Relaxed structures from a DFT study of these cases:
- an O vacancy with added N near the interface of monoclinic HfO2(001) on amorphous SiO2
- an O vacancy near the interface of monoclinic HfO2(001) on amorphous SiO2

They can include metastable forms and reference structures, such as a clean host or a free molecule. Learned potentials proposed many of the starting structures, and made any amorphous part.

A periodic cell (Hf50NO177Si39, charge +1), relaxed in r2SCAN:
267
Lattice="11.4649 0 0 0.1224 11.5557 0 0 0 26.6217" pbc="T T T"
O 10.505 1.838 0.116
O 0.547 4.085 0.059
O 2.898 8.653 0.093
O 7.967 8.845 0.131
O 3.471 11.336 0.107
O 1.19 6.744 0.21
O 6.184 4.18 0.329
O 2.803 2.31 0.528
O 9.66 5.307 0.531
O 0.609 9.321 0.521
O 7.466 0.283 0.603
O 5.484 7.07 0.727
Hf 5.702 11.416 0.71
Hf 3.583 6.798 0.941
Hf 10.021 9.02 0.987
Hf 0.798 2.239 1.224
Hf 7.797 4.492 1.263
Hf 9.138 0.779 1.403
Hf 4.75 3.204 1.392
Hf 0.156 5.59 1.579
Hf 2.43 10.105 1.551
Hf 6.854 7.998 1.69
O 1.214 0.319 1.789
O 8.333 2.682 1.837
O 3.659 4.924 1.777
O 10.657 7.357 2.019
O 5.951 9.771 1.973
O 5.494 1.461 2.379
O 10.152 10.696 2.418
O 7.771 6.176 2.475
O 0.94 3.78 2.55
O 3.322 8.368 2.574
O 10.835 1.75 2.751
O 1.7 6.277 2.83
O 8.642 8.671 2.753
O 3.894 10.966 2.788
O 6.332 4.028 2.853
O 3.563 2.859 3.238
O 10.334 5.105 3.225
O 8.112 0.52 3.275
O 1.267 9.735 3.276
O 5.88 7.559 3.485
Hf 0.233 0.001 3.654
Hf 7.171 2.288 3.695
Hf 2.65 4.626 3.698
Hf 9.521 6.966 3.718
Hf 4.87 9.349 3.767
Hf 3.997 1.062 4.033
Hf 1.805 7.937 4.12
Hf 8.688 10.3 4.129
Hf 10.884 3.358 4.151
Hf 6.353 5.697 4.186
O 1.966 0.781 4.421
O 8.881 3.014 4.532
O 4.36 5.372 4.519
O 11.268 7.528 4.576
O 6.697 9.899 4.625
O 5.886 1.322 5.054
O 1.334 3.633 5.107
O 8.245 5.91 5.127
O 10.563 10.546 5.057
O 3.671 8.248 5.17
O 11.181 1.473 5.343
O 6.624 3.789 5.421
O 2.097 6.07 5.429
O 8.997 8.353 5.399
O 4.406 10.732 5.366
O 3.621 2.057 5.917
O 1.387 8.984 5.913
O 8.302 11.392 5.915
O 10.522 4.394 5.962
O 5.988 6.674 6.079
Hf 1.621 1.74 6.284
Hf 10.895 8.582 6.336
Hf 6.307 10.995 6.341
Hf 8.507 4.051 6.354
Hf 3.954 6.337 6.379
Hf 9.937 0.438 6.701
Hf 5.342 2.754 6.732
Hf 3.124 9.66 6.735
Hf 0.803 5.047 6.785
Hf 7.76 7.317 6.84
O 2.163 11.443 7.054
O 9.017 2.26 7.17
O 4.408 4.535 7.18
O 11.383 6.837 7.261
N 7.022 9.255 7.4
O 10.898 10.258 7.646
O 6.243 1.058 7.703
O 1.683 3.35 7.723
O 8.598 5.644 7.802
O 4.027 7.95 7.768
O 0.141 1.285 7.954
O 7.039 3.618 8.028
O 9.446 8.139 8.039
O 4.763 10.506 7.956
O 2.473 5.91 8.066
O 8.946 0.132 8.541
O 2.018 9.269 8.512
O 4.281 2.402 8.557
O 11.169 4.679 8.636
O 6.682 7.014 8.773
O 7.353 9.674 8.818
Hf 7.947 1.864 8.921
Hf 1.126 11.107 8.878
Hf 3.319 4.184 8.996
Hf 5.547 8.706 8.965
Hf 10.256 6.479 9.081
Hf 4.727 0.585 9.298
Hf 9.471 9.82 9.255
Hf 0.172 2.87 9.387
Hf 7.088 5.172 9.477
Hf 2.454 7.526 9.477
O 2.744 0.185 9.711
O 9.653 2.42 9.921
O 5.087 4.842 9.906
O 0.531 7.077 9.969
O 11.281 10.114 10.197
O 6.614 0.793 10.302
O 2.029 3.124 10.324
O 4.378 7.681 10.43
O 0.468 0.956 10.534
O 8.958 5.392 10.451
O 5.26 10.152 10.542
O 7.346 3.261 10.569
O 2.815 5.552 10.666
O 9.693 7.931 10.691
O 8.893 10.837 11.031
O 4.339 1.584 11.097
O 2.115 8.852 11.134
O 11.252 3.852 11.282
Hf 2.313 1.158 11.55
Hf 9.222 3.617 11.631
O 6.692 6.011 11.563
Hf 4.684 5.863 11.679
Hf 0.106 8.259 11.729
Hf 6.998 10.548 11.686
Hf 6.132 2.203 11.83
Hf 10.692 11.523 11.784
O 7.357 8.672 11.901
Hf 3.87 9.417 11.927
Hf 1.551 4.553 12.065
Hf 8.394 7.014 12.275
O 3.108 11.121 12.397
O 4.978 3.808 12.542
O 1.454 6.883 12.584
O 10.901 9.845 12.695
O 9.624 1.627 12.813
O 7.225 0.655 12.934
O 2.521 2.838 12.873
O 0.69 0.603 13.068
O 7.606 3.06 13.095
O 9.316 4.954 13.115
O 10.465 7.071 13.125
O 3.994 7.701 13.052
O 5.512 10.455 13.169
O 3.26 5.381 13.307
O 4.756 1.534 13.649
Si 3.971 3.028 13.59
Si 2.688 6.876 13.625
Si 8.257 1.704 13.707
O 0.451 4.782 13.665
Si 10.571 5.606 13.935
O 8.026 7.122 14.238
O 1.555 9.798 14.232
Si 5.02 -0.001 14.313
Si 0.829 11.286 14.425
O 10.79 11.083 15.042
O 3.844 3.472 15.088
O 2.242 7.399 15.094
O 3.942 10.906 15.131
O 8.2 1.671 15.324
O 6.128 0.249 15.443
O 10.394 5.451 15.532
Si 1.525 8.793 15.527
O 8.879 9.251 15.51
O 1.565 0.439 15.622
Si 8.178 7.777 15.698
O 11.422 8.653 15.875
Si 10.301 9.839 15.981
Si 6.875 1.398 16.287
Si 2.869 11.106 16.312
O 5.986 2.758 16.442
O 6.717 7.908 16.352
Si 4.583 3.591 16.511
O 2.309 9.617 16.696
O 4.747 5.176 16.752
O 9.006 7.004 16.891
Si 10.223 5.952 17.061
O 10.221 10.364 17.488
O 3.39 0.328 17.555
O 3.523 2.986 17.554
O 0.116 6.671 17.575
O 4.543 7.735 17.624
O 7.177 0.805 17.755
Si 6.056 8.336 17.753
Si 4.169 6.174 17.903
O 6.297 9.921 17.866
O 2.585 6.021 18.068
O 9.969 4.783 18.198
Si 3.059 1.691 18.385
O 1.481 1.701 18.689
Si 7.009 11.08 18.745
Si 1.188 6.419 18.756
O 6.641 7.687 19.135
Si 10.051 10.596 19.069
O 4.935 5.685 19.239
O 8.453 10.673 19.376
O 10.711 0.391 19.461
O 1.369 7.751 19.635
O 3.964 1.713 19.702
Si 10.685 4.429 19.65
O 0.635 5.218 19.684
Si 0.354 1.498 19.842
O 10.987 2.872 19.92
O 10.754 9.385 19.89
O 5.925 11.36 19.909
Si 6.121 6.441 20.03
O 7.36 5.458 20.302
Si 0.734 8.948 20.492
O 1.801 10.179 20.46
Si 4.805 0.787 20.714
O 9.785 4.897 20.912
O 1.154 1.055 21.207
O 5.834 1.726 21.518
Si 8.316 5.034 21.537
O 5.46 6.839 21.468
O 3.652 0.026 21.598
Si 2.165 11.288 21.602
O 5.226 4.208 21.987
O 0.549 8.506 22.046
O 7.753 3.61 22.137
Si 6.254 3.015 22.372
Si 5.038 5.718 22.559
O 8.287 6.212 22.676
O 1.671 10.653 23.035
O 3.547 5.836 23.11
Si 0.734 9.349 23.413
O 6.082 2.489 23.907
O 6.002 5.852 23.854
Si 7.4 6.616 23.989
O 10.753 9.79 23.971
O 10.147 0.692 24.341
O 7.128 8.178 24.272
O 11.239 2.985 24.425
O 1.73 4.658 24.37
O 8.268 10.436 24.533
O 3.554 1.439 24.6
Si 3.235 5.172 24.562
O 1.347 8.425 24.595
O 10.735 5.51 24.762
Si 9.805 10.766 24.819
Si 4.835 2.438 24.909
O 4.168 3.898 24.955
Si 0.346 4.357 25.067
Si 11.104 1.611 25.215
O 8.164 6.03 25.301
Si 7.279 9.414 25.321
O 1.145 1.084 25.691
O 3.459 6.222 25.715
Si 9.702 6.22 25.775
O 5.941 10.175 25.773
Si 2.783 1.105 25.989
O 10.161 7.728 26.02
Si 1.395 8.227 26.192
O 5.241 1.841 26.386
O 9.984 10.77 26.441

A periodic cell (Hf50NO177Si39, charge +3, net moment 2 μB), relaxed in r2SCAN:
267
Lattice="11.4649 0 0 0.1224 11.5557 0 0 0 26.6217" pbc="T T T"
O 0.527 4.083 0.047
O 10.47 1.845 0.107
O 2.883 8.655 0.086
O 7.956 8.852 0.134
O 3.431 11.332 0.092
O 1.188 6.744 0.216
O 6.144 4.178 0.319
O 2.779 2.304 0.524
O 9.647 5.303 0.539
O 0.591 9.317 0.508
O 7.436 0.285 0.623
O 5.495 7.066 0.705
Hf 5.669 11.414 0.683
Hf 3.59 6.803 0.887
Hf 10.006 9.02 0.962
Hf 0.771 2.241 1.201
Hf 7.765 4.505 1.231
Hf 9.121 0.774 1.385
Hf 4.702 3.209 1.357
Hf 2.396 10.11 1.528
Hf 0.142 5.585 1.556
Hf 6.846 8.005 1.676
O 1.175 0.316 1.786
O 8.296 2.69 1.835
O 3.627 4.947 1.775
O 10.642 7.358 2.019
O 5.937 9.771 1.98
O 5.467 1.489 2.383
O 10.125 10.699 2.429
O 0.919 3.781 2.543
O 7.759 6.177 2.478
O 3.296 8.37 2.575
O 10.806 1.755 2.747
O 6.309 4.055 2.841
O 8.626 8.669 2.763
O 3.873 10.978 2.75
O 1.648 6.279 2.858
O 3.521 2.873 3.215
O 10.318 5.103 3.231
O 8.086 0.519 3.293
O 1.247 9.74 3.283
O 5.851 7.553 3.474
Hf 0.201 0.001 3.64
Hf 7.156 2.308 3.642
Hf 2.623 4.639 3.68
Hf 9.52 6.956 3.687
Hf 4.835 9.344 3.729
Hf 3.943 1.077 3.983
Hf 10.873 3.353 4.137
Hf 1.784 7.941 4.11
Hf 8.668 10.292 4.11
Hf 6.328 5.701 4.162
O 1.936 0.8 4.407
O 8.863 3.007 4.526
O 4.346 5.37 4.533
O 11.24 7.547 4.584
O 6.663 9.886 4.645
O 5.866 1.304 5.042
O 1.313 3.632 5.108
O 8.23 5.894 5.142
O 10.528 10.528 5.074
O 3.661 8.244 5.183
O 4.34 10.755 5.315
O 11.158 1.453 5.351
O 6.603 3.773 5.414
O 2.078 6.072 5.443
O 8.954 8.346 5.424
O 3.618 2.066 5.903
O 1.379 8.982 5.929
O 8.267 11.346 5.946
O 10.501 4.375 5.972
O 5.988 6.718 6.089
Hf 6.22 11.153 6.187
Hf 1.608 1.747 6.271
Hf 8.499 3.992 6.341
Hf 10.887 8.586 6.337
Hf 3.929 6.336 6.366
Hf 9.936 0.403 6.717
Hf 5.311 2.791 6.747
Hf 3.117 9.653 6.726
Hf 0.782 5.039 6.785
Hf 7.811 7.215 6.768
O 2.205 11.451 7.06
O 8.997 2.209 7.169
O 4.407 4.559 7.201
O 11.35 6.839 7.271
N 7.245 9.443 7.508
O 6.22 1.068 7.699
O 1.672 3.35 7.725
O 10.94 10.241 7.675
O 8.582 5.624 7.782
O 4.027 7.922 7.794
O 4.901 10.404 7.883
O 0.14 1.273 7.951
O 7.041 3.61 8.034
O 2.446 5.909 8.081
O 9.4 8.155 8.051
O 2.057 9.27 8.531
O 8.937 0.073 8.564
O 4.27 2.408 8.565
O 11.154 4.679 8.641
O 6.708 7.096 8.73
O 7.365 9.706 8.739
Hf 7.953 1.841 8.93
Hf 1.159 11.122 8.875
Hf 3.301 4.191 9.014
Hf 5.435 8.61 9.046
Hf 10.247 6.471 9.088
Hf 4.739 0.585 9.289
Hf 9.602 9.793 9.347
Hf 0.172 2.869 9.393
Hf 7.071 5.168 9.481
Hf 2.404 7.506 9.509
O 2.778 0.171 9.699
O 9.648 2.406 9.918
O 5.081 4.865 9.903
O 0.51 7.065 10.001
O 11.354 10.117 10.229
O 6.628 0.76 10.303
O 2.027 3.124 10.328
O 8.944 5.396 10.425
O 0.488 0.955 10.536
O 4.362 7.676 10.451
O 5.266 10.139 10.526
O 7.335 3.263 10.561
O 2.819 5.553 10.695
O 9.713 7.96 10.695
O 8.926 10.825 11.049
O 4.361 1.579 11.072
O 2.127 8.817 11.174
O 11.245 3.847 11.276
Hf 2.332 1.161 11.552
Hf 9.218 3.616 11.634
O 6.686 6.007 11.551
Hf 4.683 5.814 11.736
Hf 7.014 10.555 11.706
Hf 6.143 2.19 11.845
Hf 0.122 8.246 11.794
O 7.33 8.66 11.791
Hf 10.721 11.549 11.834
Hf 3.884 9.408 11.966
Hf 1.54 4.545 12.1
Hf 8.382 7.02 12.291
O 3.126 11.116 12.381
O 4.982 3.799 12.552
O 1.457 6.85 12.626
O 10.903 9.846 12.704
O 9.641 1.645 12.825
O 7.254 0.658 12.939
O 2.534 2.827 12.871
O 4.009 7.652 13.049
O 0.726 0.6 13.075
O 7.617 3.059 13.089
O 9.287 4.982 13.089
O 10.458 7.069 13.141
O 5.53 10.451 13.174
O 3.254 5.348 13.347
O 4.773 1.522 13.626
Si 3.975 3.013 13.614
Si 8.273 1.713 13.73
O 0.406 4.751 13.665
Si 2.699 6.853 13.664
Si 10.542 5.596 13.951
O 8.002 7.17 14.217
O 1.578 9.798 14.236
Si 5.165 11.554 14.333
Si 0.863 11.292 14.449
O 10.815 11.098 15.036
O 3.839 3.427 15.112
O 2.264 7.409 15.115
O 3.96 10.906 15.134
O 8.216 1.689 15.339
O 6.157 0.266 15.44
O 10.35 5.43 15.534
O 8.9 9.268 15.47
O 1.601 0.45 15.629
Si 1.544 8.805 15.551
Si 8.181 7.81 15.698
O 11.439 8.674 15.882
Si 10.311 9.857 15.982
Si 6.887 1.414 16.31
O 6.721 7.937 16.342
Si 2.9 11.12 16.335
O 5.998 2.773 16.439
Si 4.59 3.597 16.532
O 4.736 5.189 16.722
O 2.332 9.633 16.709
O 9.019 7.031 16.871
Si 10.215 5.955 17.07
O 0.13 6.653 17.544
O 10.197 10.38 17.481
O 3.429 0.353 17.56
O 3.545 3.004 17.59
O 4.551 7.74 17.616
O 7.173 0.815 17.771
Si 6.061 8.346 17.755
Si 4.176 6.18 17.895
O 6.301 9.932 17.864
O 2.594 6.029 18.068
O 9.949 4.803 18.212
Si 3.074 1.703 18.412
O 1.493 1.694 18.69
Si 1.19 6.419 18.747
Si 7.004 11.084 18.761
O 6.655 7.686 19.126
Si 10.044 10.606 19.07
O 4.964 5.675 19.212
O 8.449 10.682 19.385
O 10.715 0.396 19.451
O 1.355 7.756 19.619
O 3.966 1.718 19.734
Si 10.683 4.433 19.657
O 0.633 5.223 19.675
Si 0.356 1.5 19.84
O 10.991 2.876 19.908
O 10.746 9.387 19.875
O 5.912 11.35 19.916
Si 6.136 6.437 20.019
O 7.375 5.461 20.312
Si 0.723 8.948 20.482
O 1.792 10.177 20.464
Si 4.801 0.773 20.735
O 9.795 4.892 20.931
O 1.148 1.055 21.209
O 5.84 1.696 21.545
Si 8.323 5.024 21.547
O 5.457 6.827 21.453
O 3.643 0.016 21.614
Si 2.154 11.286 21.604
O 5.229 4.191 21.973
O 0.524 8.507 22.038
O 7.757 3.599 22.143
Si 6.259 3.002 22.369
Si 5.031 5.701 22.534
O 8.286 6.189 22.704
O 1.649 10.653 23.04
O 3.535 5.805 23.08
Si 0.716 9.346 23.401
O 5.975 5.841 23.849
O 6.073 2.501 23.917
Si 7.377 6.593 23.995
O 10.742 9.781 23.993
O 10.117 0.692 24.335
O 7.115 8.158 24.285
O 11.21 2.99 24.411
O 1.708 4.665 24.362
Si 3.221 5.162 24.534
O 8.246 10.433 24.537
O 3.531 1.435 24.587
O 1.33 8.411 24.584
O 10.709 5.511 24.76
Si 9.785 10.765 24.811
Si 4.814 2.434 24.895
O 4.134 3.888 24.981
Si 0.324 4.358 25.048
Si 11.071 1.618 25.198
O 8.126 6.014 25.331
Si 7.263 9.402 25.311
O 1.112 1.102 25.697
O 3.451 6.227 25.68
Si 9.674 6.209 25.773
O 5.923 10.16 25.781
Si 2.754 1.106 25.968
O 10.139 7.715 26.029
Si 1.382 8.221 26.174
O 5.213 1.827 26.379
O 9.957 10.78 26.445

A periodic cell (Hf50NO177Si39, charge +2, net moment 1 μB), relaxed in r2SCAN:
267
Lattice="11.4649 0 0 0.1224 11.5557 0 0 0 26.6217" pbc="T T T"
O 0.536 4.089 0.009
O 10.465 1.887 0.052
O 2.903 8.67 0.086
O 3.418 11.333 0.092
O 1.222 6.745 0.208
O 7.946 8.916 0.162
O 6.022 4.19 0.277
O 7.425 0.316 0.537
O 2.747 2.304 0.505
O 0.592 9.313 0.488
O 9.648 5.312 0.566
Hf 5.656 11.444 0.608
O 5.552 7.017 0.745
Hf 3.633 6.818 0.861
Hf 10.008 9.055 0.956
Hf 0.747 2.24 1.189
Hf 7.66 4.564 1.154
Hf 9.087 0.854 1.317
Hf 4.632 3.215 1.358
Hf 0.161 5.572 1.519
Hf 2.378 10.115 1.545
O 8.251 2.776 1.74
Hf 6.823 8.081 1.714
O 1.145 0.317 1.775
O 3.534 4.981 1.756
O 5.764 9.765 1.849
O 10.656 7.373 1.971
O 5.415 1.496 2.338
O 10.072 10.749 2.371
O 0.914 3.777 2.518
O 7.719 6.193 2.461
O 3.225 8.351 2.587
O 10.78 1.772 2.717
O 6.255 4.103 2.807
O 8.606 8.681 2.829
O 3.777 10.99 2.805
O 1.523 6.288 2.932
O 8.081 0.654 3.165
O 3.499 2.906 3.223
O 10.318 5.079 3.171
O 1.177 9.739 3.281
Hf 9.491 6.855 3.549
O 5.867 7.647 3.519
Hf 0.172 0.021 3.643
Hf 7.119 2.388 3.626
Hf 2.586 4.668 3.704
Hf 4.786 9.408 3.74
Hf 3.928 1.109 4.003
Hf 8.617 10.461 4.02
Hf 10.869 3.345 4.14
Hf 1.728 7.961 4.124
Hf 6.293 5.752 4.188
O 6.586 10.216 4.342
O 1.898 0.813 4.402
O 8.843 3.064 4.495
O 4.301 5.44 4.493
O 10.929 7.709 4.658
O 5.829 1.423 5.001
O 1.297 3.651 5.102
O 8.258 6.086 5.146
O 10.468 10.544 5.051
O 3.606 8.293 5.163
O 11.127 1.478 5.329
O 6.616 3.874 5.397
O 4.347 10.782 5.362
O 2.023 6.12 5.451
O 8.125 0.046 5.768
O 8.319 8.898 5.812
O 3.577 2.074 5.902
O 10.489 4.417 5.941
O 1.358 8.957 5.965
O 5.933 6.647 6.087
Hf 6.272 11.171 6.188
Hf 1.588 1.737 6.293
Hf 8.505 4.01 6.357
Hf 3.887 6.375 6.403
Hf 10.934 8.622 6.457
Hf 9.885 0.427 6.697
Hf 5.297 2.818 6.723
N 7.313 9.267 6.684
Hf 0.765 5.048 6.814
Hf 3.147 9.664 6.767
Hf 7.701 7.154 6.911
O 2.174 11.441 7.055
O 9.016 2.268 7.181
O 4.356 4.569 7.164
O 11.363 6.855 7.301
O 6.184 1.107 7.642
O 1.65 3.348 7.716
O 10.863 10.296 7.658
O 8.595 5.561 7.846
O 4.037 7.959 7.787
O 0.105 1.275 7.944
O 5.001 10.401 7.875
O 6.997 3.608 8.018
O 2.442 5.922 8.077
O 9.379 8.122 8.075
O 8.757 0.044 8.459
O 4.256 2.428 8.537
O 2.018 9.28 8.52
O 11.15 4.681 8.642
O 6.636 7.01 8.701
Hf 7.909 1.862 8.924
Hf 1.088 11.108 8.894
Hf 3.305 4.203 9.015
Hf 10.241 6.48 9.149
Hf 5.59 8.735 9.081
Hf 4.708 0.594 9.277
Hf 0.152 2.869 9.394
Hf 9.364 9.817 9.362
Hf 7.085 5.149 9.521
Hf 2.46 7.538 9.513
O 2.732 0.203 9.661
O 7.358 9.505 9.659
O 9.633 2.384 9.9
O 5.083 4.854 9.904
O 0.533 7.058 9.988
O 6.582 0.811 10.245
O 11.25 10.117 10.195
O 2.018 3.153 10.312
O 4.415 7.713 10.439
O 0.476 0.96 10.538
O 8.96 5.356 10.461
O 5.105 10.2 10.544
O 7.333 3.262 10.563
O 2.832 5.58 10.684
O 9.694 7.893 10.759
O 4.322 1.595 11.05
O 8.951 10.928 11.106
O 2.101 8.82 11.153
O 11.249 3.83 11.283
Hf 2.316 1.185 11.539
O 6.699 6.066 11.547
Hf 9.22 3.58 11.646
Hf 7.047 10.432 11.606
Hf 4.693 5.85 11.713
Hf 6.125 2.151 11.825
Hf 0.104 8.215 11.778
Hf 10.743 11.513 11.833
Hf 3.844 9.442 11.978
Hf 1.542 4.561 12.085
O 7.49 8.709 12.313
Hf 8.411 6.988 12.412
O 3.048 11.137 12.377
O 4.999 3.813 12.523
O 1.463 6.837 12.618
O 10.956 9.814 12.714
O 9.635 1.624 12.806
O 7.22 0.624 12.879
O 2.539 2.848 12.857
O 4.007 7.653 13.035
O 0.705 0.621 13.116
O 7.599 3.026 13.072
O 9.341 4.897 13.136
O 5.476 10.468 13.105
O 10.482 7.026 13.196
O 3.273 5.344 13.331
O 4.777 1.543 13.603
Si 3.988 3.046 13.583
Si 8.25 1.66 13.676
O 0.458 4.734 13.693
Si 2.71 6.844 13.65
Si 10.575 5.545 13.993
Si 5.043 0.002 14.274
O 1.595 9.79 14.256
O 8.09 6.941 14.373
Si 0.852 11.277 14.46
O 10.806 11.041 15.043
O 3.866 3.445 15.093
O 2.289 7.388 15.112
O 3.945 10.952 15.096
O 8.215 1.638 15.292
O 6.147 0.233 15.408
O 8.943 9.158 15.524
O 10.396 5.368 15.586
Si 1.585 8.787 15.558
O 1.566 0.417 15.676
Si 8.243 7.697 15.782
O 11.492 8.643 15.937
Si 10.338 9.802 16
Si 6.897 1.373 16.265
Si 2.913 11.11 16.321
O 6.013 2.735 16.426
O 6.777 7.855 16.41
Si 4.615 3.573 16.512
O 4.781 5.159 16.748
O 2.402 9.604 16.706
O 9.084 6.967 16.989
Si 10.28 5.886 17.119
O 10.23 10.363 17.491
O 3.443 0.33 17.56
O 3.561 2.981 17.567
O 0.213 6.566 17.568
O 7.205 0.783 17.731
O 4.593 7.707 17.668
Si 6.101 8.322 17.788
Si 4.243 6.138 17.934
O 6.33 9.91 17.863
O 2.67 5.965 18.16
O 10.014 4.751 18.284
Si 3.096 1.686 18.397
O 1.518 1.69 18.704
Si 7.042 11.072 18.737
Si 1.251 6.373 18.791
Si 10.077 10.595 19.072
O 5.069 5.641 19.233
O 6.704 7.705 19.177
O 8.481 10.678 19.385
O 10.749 0.383 19.468
O 1.395 7.74 19.621
O 3.991 1.708 19.721
Si 10.738 4.41 19.733
O 0.682 5.21 19.757
Si 0.398 1.479 19.862
O 10.782 9.379 19.886
O 5.956 11.354 19.898
O 11.042 2.854 19.991
Si 6.206 6.441 20.049
O 7.455 5.488 20.369
Si 0.762 8.934 20.478
O 1.839 10.155 20.462
Si 4.839 0.769 20.713
O 9.849 4.867 21.014
O 1.199 1.026 21.224
O 5.868 1.701 21.53
O 5.503 6.837 21.471
Si 8.37 5.013 21.611
Si 2.211 11.26 21.602
O 3.819 11.552 21.602
O 5.245 4.2 21.956
O 0.566 8.49 22.035
O 7.77 3.59 22.177
Si 6.263 3.005 22.366
Si 5.044 5.705 22.527
O 8.315 6.154 22.795
O 3.539 5.836 23.039
O 1.718 10.623 23.04
Si 0.76 9.334 23.393
O 6.036 2.511 23.909
O 5.963 5.821 23.865
O 10.79 9.798 23.966
Si 7.364 6.561 24.053
O 10.12 0.706 24.296
O 1.655 4.817 24.33
O 7.128 8.129 24.333
O 11.275 2.991 24.36
Si 3.197 5.213 24.495
O 8.283 10.402 24.494
O 3.496 1.422 24.564
O 1.351 8.393 24.581
O 10.633 5.485 24.762
Si 9.813 10.768 24.776
Si 4.76 2.448 24.865
O 4.044 3.885 24.899
Si 0.308 4.382 25.02
Si 11.083 1.628 25.157
Si 7.28 9.418 25.304
O 8.07 5.97 25.42
O 3.502 6.257 25.647
O 1.098 1.072 25.677
O 5.933 10.198 25.697
Si 9.642 6.206 25.803
Si 2.735 1.096 25.956
O 10.086 7.723 26.014
Si 1.409 8.225 26.173
O 5.156 1.847 26.348
O 9.978 10.793 26.405
